DFT results

## CCHCH2CHCCHCHC on Pt(111)
rev-vdW-DF2 results
nearest-neighbour C_ads–Pt_surf distance: 1.95 Å
r_max(C–C), adsorbate-internal bonds: 1.53 Å